First-principles data

crystal	case	theory	work function [eV]
NiO	sheet	DFT-PBE	4.94